Simulation summary

hybrid DFT (HSE06) predicts that In at the Ag position (site 1 of 3) in Ba2Ag4Ga3Al [C222] (sublattice concentration 1/12) (remark: doubtful: the cells may differ in a second way, such as a distortion that only some of them made, so their differences needn't come from the stated change) has a near-Fermi-level density of states (DOS, window half-width ≈ 0.4 eV) of 0.452 states/eV per atom.

hybrid DFT (HSE06) gives Ba2CaRuO6 [Fm-3m] (remark: not the ground state) a near-Fermi-level density of states (DOS, window half-width ≈ 0.4 eV) of 0.308 states/eV per atom, a spin polarisation near the Fermi level of 99.70 % and a largest atomic spin magnetic moment of 1.286 Bohr magnetons.

hybrid DFT (HSE06) predicts that Cd at the Mg position (site 1 of 2) in Mg3Pt12Ge [P4/mmm] (sublattice concentration 1/6) has a near-Fermi-level density of states (DOS, window half-width ≈ 0.4 eV) of 0.566 states/eV per atom.

DFT (r2SCAN) predicts that Ti6In6P2N [C2/m] has a near-Fermi-level density of states (DOS, window half-width ≈ 0.4 eV) of 0.573 states/eV per atom and an energy relative to the composition-weighted average of Ti2In2N and Ti2In2P in their R-3m forms of 7.969 meV/atom.

DFT (LDA) predicts that Ni8Sb [I4/mmm] has a near-Fermi-level density of states (DOS, window half-width ≈ 0.4 eV) of 1.588 states/eV per atom, a spin polarisation near the Fermi level of -17.90 % and a largest atomic spin magnetic moment of 0.234 Bohr magnetons.

BEEF-vdW gives As at the Sb position in Zr6IrSb2 [P-62m] (dopant: As, 16.7%) a near-Fermi-level density of states (DOS, window half-width ≈ 0.4 eV) of 0.817 states/eV per atom.

hybrid DFT (HSE06) gives Zr substituting for Sc (next to 5 As and 1 Te) in Sc4As3Te [Cmmm] (1 in 16) a near-Fermi-level density of states (DOS, window half-width ≈ 0.4 eV) of 0.261 states/eV per atom.

DFT (PBEsol) predicts that YAgIn5 [P4/mmm] has a near-Fermi-level density of states (DOS, window half-width ≈ 0.4 eV) of 0.424 states/eV per atom.

DFT (LDA) gives Y8Ge5Te [I-4] a near-Fermi-level density of states (DOS, window half-width ≈ 0.4 eV) of 0.693 states/eV per atom.

DFT (PBEsol) predicts that TiMnCoSn [F-43m] has a near-Fermi-level density of states (DOS, window half-width ≈ 0.4 eV) of 0.611 states/eV per atom.

DFT (LDA) gives Sc3AsTe3 [P21/m] a near-Fermi-level density of states (DOS, window half-width ≈ 0.4 eV) of 0.234 states/eV per atom.

r²SCAN+rVV10 gives ZrMoSi4C6 [Pmm2] a near-Fermi-level density of states (DOS, window half-width ≈ 0.4 eV) of 0.180 states/eV per atom.

MS-PBEl predicts that InBi [P4/nmm] has a near-Fermi-level density of states (DOS, window half-width ≈ 0.4 eV) of 0.326 states/eV per atom.

DFT (r2SCAN) gives Hg at the Au position in Ca2AuCuP2 [P-6m2] (sublattice concentration 1/4) a near-Fermi-level density of states (DOS, window half-width ≈ 0.4 eV) of 0.297 states/eV per atom.

vdW-DF-cx gives TaCoAl5 [P4/mmm] a near-Fermi-level density of states (DOS, window half-width ≈ 0.4 eV) of 0.478 states/eV per atom.

DFT (PBEsol) gives P substituting for S (4-fold site) in Sc3S4 [Cmmm] (25% P) a near-Fermi-level density of states (DOS, window half-width ≈ 0.4 eV) of 0.260 states/eV per atom.

DFT (r2SCAN) predicts that a neutral Al vacancy (12-fold site) in FeAl2 [Fd-3m] (24-atom cell) has a near-Fermi-level density of states (DOS, window half-width ≈ 0.4 eV) of 0.672 states/eV per atom.

DFT (r2SCAN) predicts that As at the Al position (next to 4 Al and 8 Ni) in Ni5Al3 [Cmmm] (sublattice concentration 1/12) has a near-Fermi-level density of states (DOS, window half-width ≈ 0.4 eV) of 0.485 states/eV per atom.

DFT (r2SCAN) predicts that Bi substituting for Sn in SnPt4Se10 [P-3m1] (1 in 4) has a near-Fermi-level density of states (DOS, window half-width ≈ 0.4 eV) of 0.157 states/eV per atom.

hybrid DFT (HSE06) predicts that Cu at the Pd position (site 2 of 3) in Ba2Pd4ZnAs3 [P-4m2] (sublattice concentration 1/16) has a near-Fermi-level density of states (DOS, window half-width ≈ 0.4 eV) of 0.357 states/eV per atom.

DFT (r2SCAN) gives a neutral Ca-on-Al antisite (5-fold site) in Ca2MgZn4Al3 [P-4m2] (30-atom cell) a near-Fermi-level density of states (DOS, window half-width ≈ 0.4 eV) of 0.418 states/eV per atom.

DFT (PBEsol) predicts that Sb substituting for Ge (site 2 of 3) in Sn2Ge3 [C2/m] (1 in 18) has a near-Fermi-level density of states (DOS, window half-width ≈ 0.4 eV) of 0.198 states/eV per atom.

TM predicts that Te substituting for I in ZrIBr2 [Ama2] (1 in 8) (remark: doubtful: the cells may differ in a second way, such as a distortion that only some of them made, so their differences needn't come from the stated change) has a near-Fermi-level density of states (DOS, window half-width ≈ 0.4 eV) of 0.341 states/eV per atom.

r²SCAN+SOC predicts that Zr3Ti2Ir3 [P63/mcm] has a near-Fermi-level density of states (DOS, window half-width ≈ 0.4 eV) of 0.914 states/eV per atom.

DFT (PBEsol) predicts that Hf4ZrC5 [I4/mmm] has a near-Fermi-level density of states (DOS, window half-width ≈ 0.4 eV) of 0.137 states/eV per atom.

hybrid DFT (HSE06) gives TaSi7C8 [R3m] a near-Fermi-level density of states (DOS, window half-width ≈ 0.4 eV) of 0.100 states/eV per atom.

hybrid DFT (HSE06) predicts that Ba2Mg6Ga3 [P31m] has a near-Fermi-level density of states (DOS, window half-width ≈ 0.4 eV) of 0.537 states/eV per atom.

DFT (r2SCAN) predicts that Cu at the Pd position (site 3 of 3) in Fe6CoPd3Ni2 [P4mm] (dopant: Cu, 16.7%) has a near-Fermi-level density of states (DOS, window half-width ≈ 0.4 eV) of 0.660 states/eV per atom, a spin polarisation near the Fermi level of -60.71 %, a total spin magnetic moment of the cell of 44.65 Bohr magnetons and a largest atomic spin magnetic moment of 3.185 Bohr magnetons.

PBEsol+SOC predicts that Mg6LaCu2 [P4/mmm] (remark: doubtful: the k-mesh, or the interpolation on it, may be too coarse) has a near-Fermi-level density of states (DOS, window half-width ≈ 0.4 eV) of 0.569 states/eV per atom.

r²SCAN+rVV10 gives HfTa2SnSe8 [P2/m] a near-Fermi-level density of states (DOS, window half-width ≈ 0.4 eV) of 0.218 states/eV per atom.

r²SCAN+SOC gives Au substituting for Si (next to 4 Si and 4 Zr) in ZrSi2 [C2/c] (1 in 20) a near-Fermi-level density of states (DOS, window half-width ≈ 0.4 eV) of 0.230 states/eV per atom.

DFT (r2SCAN) gives a neutral missing Te atom in Y8Si3Te3Se [R-3m] (periodic cell with 30 atoms) a near-Fermi-level density of states (DOS, window half-width ≈ 0.4 eV) of 0.445 states/eV per atom.